DFT results

Al2SnO(BO3)2 (R32) | r2SCAN | ε(0): 10.5
zinc orthostannate (Zn$_{2}$SnO$_{4}$) (P4$_{1}$22, no. 91) | r2SCAN | ε(0): 11.0